{"compound": "amorphous oxide of In and Zn in the atomic ratio 1:2", "system": "Zn atom (neighbours O at 1.89, 1.96 and 2.02 Å; H at 1.68 Å; nearest metal Zn at 2.73 Å; 1.68 Å from the defect) at an O vacancy holding one H (charge +1; as H on metal; the missing O was bonded to 1 In and 3 Zn; nearest metals Zn at 1.7 Å, In at 1.9 Å, Zn at 2.2 Å, Zn at 2.7 Å and In at 3.3 Å)", "method": "r2SCAN", "remark": "not checked against measurements; a learned potential made the glass; without the cell's charged background, about 0.2 eV higher per unit of positive charge; with the core hole its sign may differ", "initial-state chemical shift of the Zn 1s binding energy from its mean in the defect-free film [eV]": 1.03, "initial-state contribution to the Zn 1s binding energy shift, referenced to the same atom with no defect present [eV]": 0.89}
{"compound": "amorphous oxide of Ga and Zn in the atomic ratio 1:5", "system": "Zn atom (neighbours O at 1.89, 1.90 and 1.91 Å; nearest metal Ga at 2.88 Å; 2.32 Å from the defect) at an O vacancy (charge +2; the missing O was bonded to 1 Ga and 3 Zn; nearest metals Zn at 2.3 Å, Zn at 2.4 Å, Zn at 2.5 Å, Ga at 3.1 Å and Zn at 3.4 Å)", "method": "r2SCAN", "remark": "not checked against measurements; a learned potential made the glass; includes a lasting rearrangement of the glass; without the cell's charged background, about 0.2 eV higher per unit of positive charge; with the core hole its sign may differ", "initial-state chemical shift of the Zn 1s binding energy from its mean in the defect-free film [eV]": 1.09, "initial-state contribution to the Zn 1s binding energy shift, referenced to the same atom with no defect present [eV]": 1.06}
{"compound": "amorphous mixed oxide of indium, gallium and zinc in the atomic proportions 3:1:1", "system": "Zn atom (bonded to 4 O; 3.85 Å from the defect) at an O vacancy (charge 0; the missing O was bonded to 2 In and 2 Zn; nearest metals Zn at 1.6 Å, Zn at 1.8 Å, In at 1.8 Å, In at 2.5 Å and Zn at 3.7 Å)", "method": "r2SCAN", "remark": "not checked against measurements; a learned potential made the glass; with the core hole its sign may differ", "initial-state chemical shift of the Zn 1s binding energy from its mean in the defect-free film [eV]": -0.33, "initial-state contribution to the Zn 1s binding energy shift, referenced to the same atom with no defect present [eV]": 0.00}
{"compound": "amorphous mixed oxide of indium, gallium and zinc in the atomic proportions 1:2:1", "system": "Zn atom (bonded to 5 O; 3.41 Å from the defect) at an O vacancy (charge +2; the missing O was bonded to 1 In, 1 Ga and 1 Zn; nearest metals Ga at 1.9 Å, Zn at 2.1 Å, In at 3.0 Å, In at 3.1 Å and In at 3.4 Å)", "method": "r2SCAN", "remark": "not checked against measurements; a learned potential made the glass; the structure isn't a minimum in HSE06; includes a lasting rearrangement of the glass; without the cell's charged background, about 0.2 eV higher per unit of positive charge; with the core hole its sign may differ", "initial-state chemical shift of the Zn 1s binding energy from its mean in the defect-free film [eV]": 0.18, "initial-state contribution to the Zn 1s binding energy shift, referenced to the same atom with no defect present [eV]": 0.23}